At the r²SCAN level, Al3Fe2Ru in P4/mmm, #123 (remark: doubtful: it relaxed to a cell whose proportions differ from the given one's by over 8%) shows a calculated band gap Eg of 0.00 eV. According to r²SCAN, CoLaGe in P4/nmm, #129 (-1.5% biaxial strain parallel to (001)) (remark: doubtful: it relaxed to a cell whose proportions differ from the given one's by over 8%) has a total magnetic moment per atom of 0.39 μB per atom.